At the MS2 level, a 2D slab of tungsten telluride WTe₂ shows a hole effective mass (harmonic mean over directions) of 0.407 m0 and an average two-dimensional elastic modulus E_2D of 97.91 N/m.
According to MACE-MPA-0 (machine-learned potential), Hf2TaTiO8 [Pm] (remark: without LO-TO splitting) has a highest-frequency Γ mode without LO–TO splitting of 669 cm⁻¹.
According to PBEsol, Ba2MnMoO6 [Fm-3m] (+3% biaxial strain in the (001) plane) has a density of 6.487 g/cm³, an average nearest-neighbor distance ⟨d_NN⟩ of 2.131 Å, a minimum first-shell distance around Mn of 1.963 Å, a longest Mn bond length in the first coordination shell of 2.178 Å and a lattice strain Δd/d_0 of the (001) planes of -2.506 %.
At the optB88-vdW level, orthorhombic molybdenum rhenium sulfide Mo₃ReS₈ [#25] (-0.5% uniaxial strain parallel to [100]) shows a density of states N(E) averaged over approximately E_F ± 0.4 eV of 0.236 states/eV per atom.
At the PBE+D3(BJ) level, a sheet of Al4TeSSe2 shows a calculated energy band gap of 1.6 eV.
According to PBEsol, C40 NbSi₂ [#181] (+3% uniaxial strain parallel to [1-100]) has a density of states N(E) averaged over approximately E_F ± 0.2 eV of 0.377 states/eV per atom, an energy difference ΔE with respect to the unstrained lattice of 13.15 meV atom⁻¹ and a uniaxial tensile stress (negative in compression) of 9.443 GPa.
At the PBE level, a 2D slab of SnSSe (-0.8% in-plane biaxial strain) shows a conduction-band effective mass of 0.34 m0.
According to WC, LaScO3 [P3m1] has an E_f of -3.5 eV/atom.
According to r2SCAN, PbFCl-type BaFI has a conduction-band effective mass of 0.48 m0.
At the PET-MAD-S 1.6 (machine-learned potential) level, orthorhombic Ga₃PSb₂ [#44] (fixed Ga₃PAs₂ cell) shows a bulk elastic modulus of 117 GPa.
At the r2SCAN level, rhombohedral Li₂GeMoO₆ [#148] (under an applied pressure of 6 GPa) (remark: doubtful) shows a conduction-band effective mass of 1.60 m0.
According to RPBE, rhombohedral Mo-Ir compound MoIr [#166] has a density of states N(E) averaged over approximately E_F ± 0.2 eV of 0.844 states/eV per atom, a ⟨v_F⟩ of 6.089 10⁵ m/s and an energy difference ΔE with respect to the P-3m1 phase of -214.6 meV atom⁻¹.
According to SCAN, rhombohedral ordered Mg₀.₅Zn₀.₅O [#166] (remark: doubtful: it includes the strain energy of another functional's geometry) has an E_f of -2.3 eV/atom.
According to PBEsol, hexagonal Nd-Au-Ga-Bi compound Nd₂Au₂GaBi [#187] has an E_f of -0.7 eV/atom.
According to PBEsol, tetragonal ordered Ba₀.₅Sr₀.₅ZrO₃ [#123] has an energy relative to the ordered Amm2 structure of 1.866 meV atom⁻¹.
At the LDA level, monoclinic vanadium tin niobium sulfide VSn₂NbS₈ [#10] shows a density of states N(E) averaged over approximately E_F ± 0.4 eV of 0.361 states/eV per atom, a spin polarization near the Fermi level of 36.09 % and a max. atomic spin moment m_s of 1.097 Bohr magnetons.
At the HSE06 level, trigonal ordered Sc₀.₅Ga₀.₅N [#156] shows a calculated energy band gap of 3.5 eV.
At the PBE+D3(BJ) level, hexagonal ordered W₀.₂₅Mo₀.₇₅S₂ [#187] (biaxial ε_∥ = -0.5%, (0001) plane) shows a unit-cell parameter a of 3.134 Å, a cell parameter along the c axis of 24.21 Å, a density of 5.873 g/cm³, an average nearest-neighbor distance ⟨d_NN⟩ of 2.398 Å, a minimum first-shell distance around W of 2.403 Å and a longest W bond length in the first coordination shell of 2.403 Å.
According to PBEsol, rhombohedral ordered Hf₀.₈Zr₀.₂N [#166] (under an applied pressure of 5 GPa) has a volumetric strain of -1.670 %.
At the PBEsol level, trigonal PdMnSbBi [#156] shows a density of states N(E) averaged over approximately E_F ± 0.4 eV of 0.628 states/eV per atom and a max. atomic spin moment m_s of 3.363 Bohr magnetons.
According to r2SCAN, orthorhombic ordered W₀.₅Mo₀.₅O₃ [#74] (biaxial ε_∥ = +1.5%, (001) plane) has a mean atomic volume of 14 A^3/atom.
According to PBE, orthorhombic ordered Ta₁.₅Nb₁.₅Si₂ [#38] has a unit-cell parameter a of 3.520 Å, a lattice parameter b of 9.530 Å, a cell parameter along the c axis of 9.515 Å, a density of 9.716 g/cm³, an average nearest-neighbor distance ⟨d_NN⟩ of 2.549 Å and a minimum first-shell distance around Ta of 2.604 Å.
According to MACE-MPA-0 (machine-learned potential), SmMn2Si2 [I4/mmm] (-3% biaxial strain in the (001) plane) has a lowest optical phonon frequency at Γ (imaginary shown as negative) of 151.3 cm⁻¹.
At the PBE level, orthorhombic InGaAsBi [#25] (biaxial ε_∥ = +1.2%, (100) plane) shows a longest As bond length in the first coordination shell of 2.727 Å and a lattice strain Δd/d_0 of the (100) planes of -1.087 %.